First-principles data

Calculations on Fe₆Mn₃Ni₄Pd₂ in P-1, no. 2 with r2SCAN meta-GGA yield a magnetic moment of 2.1 Bohr magnetons per atom. With DFT (PBEsol), we obtain for Sn2InTe4 in P2/m a minimum optical phonon frequency ω_min at the Γ point (imaginary modes negative) of 26.72 1/cm. Calculations on As₃Ga₂In₃Sb₂ in Cm, no. 8 with r2SCAN meta-GGA yield a ΔHf of -0.3 eV per atom. Calculations on AlBa₂O₆W in Fm-3m, no. 225 with r2SCAN meta-GGA yield a lattice parameter a of 7.931 Å, a density ρ of 7.741 g/cm3 and an avg. NN distance rNN of 2.136 Å. Calculations on CrCu2ZnN in P4/mmm (-4.5% biaxial strain in the (001) plane, other dimensions held) with PBEsol+DMFT yield a largest persistent d-electron local moment in the paramagnet of 1.967 μ_B, an instantaneous d-shell moment (maximum over sites) of 2.671 μ_B and a ratio of the quasiparticle effective mass to the band mass of 3.909. With DFT (PBEsol), we obtain for Ge₄HfMn₃Nb in Fmm2, no. 42 a density ρ of 9.306 g/cm3, an avg. NN distance rNN of 2.503 Å, a lattice parameter a of 5.013 Å, a b-axis length of 8.687 Å, a unit-cell edge length c of 11.91 Å and a mean distance d_avg of the 15 nearest atoms from the Nb site of 2.938 Å. Calculations on Ag₃Pt in Pm-3m, no. 221 with DFT (PBEsol) yield a V/N of 16 Å³/atom. Calculations on As₂Mg₆Mn in P-62m, no. 189 (ε_[0001] = +1.5%, uniaxial) with DFT (PBEsol) yield an average lateral strain of -0.442 %. With GFN1-xTB (tight binding), we obtain for CuAg7 in Fm-3m (+2% biaxial strain in the (100) plane, other dimensions held) a strain energy Es of 9.947 meV/atom and an average in-plane stress (tensile positive) of 4.111 GPa. Calculations on Cr₂O₅Sr₂ in Pmmm, no. 47 (non-spin-polarized) with r2SCAN meta-GGA (remark: doubtful) yield a D(E) averaged from about 0.2 eV below to about 0.2 eV above EF of 0.627 states/eV per atom. With r2SCAN meta-GGA, we obtain for Ti3Se in Cmcm a compression modulus of 135 GPa. Calculations on B₅Ga₃N₇P in P3m1, no. 156 with SevenNet-0 (machine-learned potential) yield a polycrystalline shear modulus in the Voigt-Reuss-Hill approximation of 78.57 GPa, a modulus of elasticity (Hill average) of 208.2 GPa, an elastic stiffness constant C11 of 299.8 GPa, an elastic stiffness constant C12 of 154.6 GPa, an elastic stiffness constant C13 of 120.2 GPa and an elastic stiffness constant C33 of 400.6 GPa.